Calculated properties

Q: What does r2SCAN+rVV10 give for Na<sub>2</sub>AgPSe<sub>4</sub> (space group I-4, tetragonal)?
A: The first-neighbor distance r(P–Se) is 2.22 Å, the first-neighbor distance r(Ag–Se) is 2.66 Å and the first-neighbor distance r(Na–Se) is 2.89 Å.

Q: What does r2SCAN give for Yb<sub>2</sub>Pt<sub>2</sub>Pb (space group P4/mbm, tetragonal)?
A: The first-neighbor distance r(Pt–Pt) is 2.80 Å, the first-neighbor distance r(Yb–Pt) is 2.89 Å and the first-neighbor distance r(Pt–Pb) is 3.03 Å.

Q: What does r2SCAN+rVV10 give for antimony phosphide (space group C2/m, monoclinic)?
A: The first-neighbor distance r(P–P) is 2.21 Å and the first-neighbor distance r(Sb–P) is 2.57 Å.

Q: What does r2SCAN give for CaRuPdSi<sub>2</sub> (space group I-4m2, tetragonal)?
A: The first-neighbor distance r(Pd–Si) is 2.40 Å, the first-neighbor distance r(Ru–Si) is 2.40 Å and the first-neighbor distance r(Ca–Si) is 3.16 Å.